(10$\bar{1}$1)-oriented ZnTi$_3$N$_2$ surface (P6$_3$/mmc) / r²SCAN / surface energy: 1.9 J/m²
(1 0 5)-oriented Ba$_3$Sr$_4$O$_7$ surface (Immm) / r²SCAN / surface energy: 0.6 J/m²
(0 0 1)-oriented La$_3$NiAu$_3$ surface (Imm2), NSP calculation / r²SCAN+rVV10 / surface energy: 0.8 J/m²
(0001)-oriented CaAl$_2$Ge$_2$O$_8$ surface (P$\bar{3}$), alternate slab termination / r²SCAN (remark: may be polar) / surface energy: 2.4 J/m²
(2 0 $\bar{1}$)-oriented Y$_4$Ni$_2$GaGe$_4$ surface (C2/m), NSP calculation / r²SCAN / surface energy: 1.3 J/m²
YSe5 (Cmcm), (021) surface / r²SCAN+D4 / surface energy: 0.2 J/m²
In5SnSb3Te (P1), (203) surface / r²SCAN / surface energy: 0.4 J/m²
(10$\bar{1}$7)-oriented Ti$_5$Sn$_2$ surface (R$\bar{3}$m) / r²SCAN / surface energy: 1.5 J/m²
(0 1 0)-oriented CuSn$_2$As$_3$ surface (Cc) / r²SCAN / surface energy: 0.6 J/m²
(0001)-oriented Bi$_3$AsTe$_3$S$_3$ surface (R3m) / r²SCAN+rVV10 / surface energy: 0.2 J/m²
(01$\bar{1}$2)-oriented CuSb$_3$ surface (R$\bar{3}$m) / r²SCAN+rVV10 / surface energy: 0.5 J/m²
(10$\bar{1}$4)-oriented Mg$_3$MoO$_6$ surface (R3) / r²SCAN (remark: may be polar) / surface energy: 1.2 J/m²
(1 1 0)-oriented FeCo$_{10}$B$_3$ surface (Fm$\bar{3}$m) / r²SCAN / surface energy: 2.6 J/m²
(1 0 0)-oriented Hg$_8$In surface (C2/m) / r²SCAN+rVV10 / surface energy: 0.4 J/m²
(1 0 1)-oriented Mg$_3$Se$_2$S surface (Cc) / r²SCAN+rVV10 / surface energy: 0.7 J/m²
(20$\bar{2}$1)-oriented La$_2$Zn$_3$Al$_6$ surface (P$\bar{6}$2m) / r²SCAN / surface energy: 1.3 J/m²